First-principles data

PBEsol run on hexagonal AgNiP (space group P-6m2, no. 187) (remark: without LO-TO splitting) finished: maximum zone-center phonon frequency (no LO-TO splitting) = 384 cm⁻¹
BLYP run on tetragonal GeC (space group P4_2/mnm, no. 136) finished: cell volume per atom = 13.5 A^3/atom